First-principles data

Compound & Case & Method & Remark & Ga 1s binding energy shift in the initial-state approximation, relative to the Ga mean in the pristine film [eV] & Initial-state chemical shift of the Ga 1s XPS binding energy from the same atom's defect-free value [eV] \\
\hline
a-InGaZnO₄ obtained at a quenching rate of 3 K ps⁻¹ & Ga atom (bonded to 4 O; 3.39 Å from the defect) at an O vacancy (charge +2; the missing O was bonded to 2 In, 1 Ga and 1 Zn; nearest metals In at 2.4 Å, In at 2.5 Å, Zn at 2.5 Å, Ga at 2.9 Å and Ga at 3.4 Å) & r²SCAN & not checked against measurements; a learned potential made the glass; without the cell's charged background, about 0.2 eV higher per unit of positive charge; with the core hole its sign may differ & 0.03 & 0.03 \\